Calculated properties

With binary-encounter-Bethe (BEB) theory on G0W0 levels//ωB97X-D3(BJ), we obtain for gaseous Pt(O2CH)2 (name: bis(formato)platinum) (remark: not checked against measurements) a maximum total ionisation cross section by electron impact of 16.8 Å² and an electron energy at which the ionization cross section peaks of 88 eV.

Calculations on the Co(Al) defect in rhombohedral lanthanum aluminum oxide (net spin 3 μB at charge -1 and 2 μB at charge -2) with DD-r2SCAN yield a (-2/-1) level relative to the valence band maximum of 5.83 eV and a (-2/-1) level's depth below the conduction band minimum of 0.41 eV.

With HSE06, we obtain for the complex formed by carbon-site chlorine and silicon-site vanadium in 4H-carborundum (P6₃mc, #186) (4H polytype, charge +3, spin 1/2, on the quasi-cubic site of C and the quasi-cubic site of Si, about Cs symmetry, nucleus: V with 4 C at 1.88 to 2.22 Å, 1 Cl at 2.47 Å and 3 Si at 2.57 to 2.62 Å, part of the defect and with the most spin) a net unpaired spin inside the atomic Voronoi polyhedron of 0.973 electrons, a s-orbital spin population in the atom's PAW sphere of 0.007 electrons and a Nd↑ − Nd↓ in the atom's PAW sphere of 0.946 electrons.

Calculations on [CuI]3 + HI + H₂ thermal ALD of Cu on an Cu(111) substrate, reactants dosed in the order listed (doses: 10 Pa for 2 s then 100 Pa for 10 s then 100 Pa for 10 s, with 5 s purges) with a mean-field microkinetic model on optB88-vdW//rev-vdW-DF2 (worse than guessing on published processes) (remark: this model missed its lab check; growth may be false or begin too cold, as the functionals may put it too far downhill; unlimited, CVD-like growth from an endless supply of gas) yield a net growth per cycle (GPC) of Cu at 400 °C of 4.5 atoms/nm².

Calculations on gaseous Te(iPr)Cl (name: chloro(isopropyl)tellurium) with binary-encounter-Bethe (BEB) theory on G0W0 levels//ωB97X-D3(BJ) (remark: not checked against measurements) yield an electron energy at which the ionization cross section peaks of 64 eV.

With RPBE//rev-vdW-DF2, we obtain for SiI* → I* + Si* on the Si-terminated (110) surface of Mo₅Si₃ (remark: not checked against measurements) a reaction energy at infinite separation of the adsorbed species of -0.23 eV.

Calculations on gaseous Se(iPr)2 (name: diisopropylselenium) with binary-encounter-Bethe (BEB) theory on G0W0 levels//ωB97X-D3(BJ) (remark: this method missed its lab check) yield a maximum total ionisation cross section by electron impact of 22.8 Å².

With r2SCAN, we obtain for an O atom (bonded to 3 In and 1 Zn; 3.50 Å from the defect) at an O vacancy with one H 2.4 Å away (charge -1; as H on metal; the missing O was bonded to 1 In and 3 Zn; the metals nearest to the vacant site are In at 1.7 Å, Zn at 1.8 Å, Zn at 2.0 Å, Zn at 2.3 Å and In at 3.3 Å) in amorphous oxide of In and Zn in the atomic ratio 1:3 (remark: not checked against measurements; a learned potential made the glass; it may ionize in a larger cell; metals trap two of the electrons, and in HSE06 such forms are almost never as stable as charge +1; without the cell's charged background, about 0.2 eV higher per unit of positive charge; with the core hole its sign may differ) an O 1s BE shift (initial state only) vs. mean O BE of the defect-free film of -0.05 eV and an initial-state O 1s core-level shift (CLS) from the same atom's binding energy in the pristine structure of 0.02 eV.

With r2SCAN, we obtain for an O atom (bonded to 2 In and 2 Zn; 2.72 Å from the defect) at an O vacancy (charge 0; the missing O was bonded to 2 In and 1 Ga; nearest metals Ga at 1.5 Å, In at 1.7 Å, In at 2.2 Å, Ga at 3.3 Å and Ga at 3.5 Å) in amorphous In-Ga-Zn oxide (In:Ga:Zn = 1:1:2) (remark: such values missed their lab check; a learned potential made the glass) an electric quadrupole coupling constant C_Q of the O-17 nucleus of -3.73 MHz and an asymmetry parameter of the nuclear quadrupole interaction of 0.66.

With r2SCAN with a full core hole, we obtain for an O atom (neighbours Zn at 1.99 Å (which has 4 O), In at 2.16 Å (5 O), In at 2.17 Å (6 O), In at 2.46 Å (3 O); 2.4 Å from the defect) at an O vacancy (charge 0; the missing O was bonded to 3 In and 1 Ga; nearest metals In at 1.4 Å, Ga at 2.1 Å, In at 2.3 Å, In at 2.6 Å and Zn at 3.3 Å) in amorphous mixed oxide of indium, gallium and zinc in the atomic proportions 3:2:1 (remark: such values missed their lab check; a learned potential made the glass; it may ionize in a larger cell) an oxygen K-edge absorption threshold shift ΔE relative to the same atom in the absence of the defect of -0.06 eV and an O K-edge XAS centroid shift vs. the same atom in the defect-free structure of -0.17 eV.

Calculations on the O atom (of those within 4 Å) whose 1s level changes most at an O vacancy (charge 0) in amorphous oxide of In and Zn in the atomic ratio 1:1 with r2SCAN with a full core hole (remark: such values missed their lab check; a learned potential made the glass; some sites may ionize in a larger cell; some sites aren't minima in HSE06; some sites include a lasting rearrangement of the glass) yield an average O K-edge XAS onset for the 7 atoms with 1 In and 3 Zn nearest neighbors (σ_abs = 0.25 Mb, 1 eV broadening, calibrated against the measured peak of ZnO) of 531.82 eV, a spectral center of mass of the oxygen K-edge XAS within 528–548 eV, after 1 eV broadening and alignment to the measured ZnO peak, mean over 25 sites of 538.38 eV, a center of gravity of the O K-edge absorption spectrum between 528 and 548 eV (broadened by 1 eV, calibrated against the measured peak of ZnO, lowest of 25 sites) of 537.92 eV, a spectral centre of mass of the O K-edge absorption (528 to 548 eV, 1 eV smearing, calibrated using the measured peak of ZnO, maximum among 25 sites) of 538.79 eV, a 1σ(E_centroid) for O K-edge XAS over 25 sites of 0.23 eV and a centre of gravity of the oxygen K-edge absorption spectrum in the range 528–548 eV (broadened by 1 eV, calibrated to the experimental ZnO peak), mean for the 10 sites with 2 In and 2 Zn nearest neighbours of 538.30 eV.

With harmonic transition-state theory on RPBE//rev-vdW-DF2, we obtain for the reaction between surface-bound Ta(CH₃O)₃(NH) and one hydrogen adatom to give Ta(CH₃O)₂(NH) and CH₃OH, both adsorbed, on the N-terminated (101̄1) face of epsilon-phase TaN (remark: a lower path, on which other bonds change too, may exist; only an estimate, as no saddle converged) a log₁₀(k1/s⁻¹), forward step, per site with θ = 1 for each adsorbed reactant, T = 200 °C of -6.1, a log₁₀(k1/s⁻¹), forward step, per site with θ = 1 for each adsorbed reactant, T = 300 °C of -2.4, a log₁₀(k1/s⁻¹), forward step, per site with θ = 1 for each adsorbed reactant, T = 400 °C of 0.1 and a log10 of the site-normalized backward rate constant in s⁻¹ at unit coverages, 300 °C of 1.6.